Simulation summary

## Ag2CdGeO4 (I-4)
r²SCAN results
net magnetization: 0.00 Bohr magnetons per atom

## CoBe8Ga (R3m)
r²SCAN results
E_form: -0.02 eV per atom

## calcium tin nitride (CaSn2N2) (R-3m, #166), temperature: 600, bands: hse06, carriers: holes, doping: 19
strained cells' levels (r2SCAN, without spin-orbit coupling) results
hole deformation potential Ξh: 2.7 eV

## Mg3ZnS4 (P3m1), temperature: 300, grain: 20
r²SCAN results
lattice thermal conductivity κL in the c direction at 300 K from the phonon BTE with the r2SCAN functional: 11.12 W m⁻¹ K⁻¹

## BiCdO2Cl (Pnma)
HSE06+D3 results
calculated energy gap: 3.66 eV

## ruthenium vanadium oxide (RuVO4) (Cmmm, #65)
r²SCAN results
net magnetization: 0.15 Bohr magnetons per atom

## SrCa2Pt2Zn2P4 (P-3m1, #164)
r²SCAN results
bulk modulus K: 88 GPa

## Lu4B6O15 (R3)
HSE results
calculated lowest direct bandgap: 6.66 eV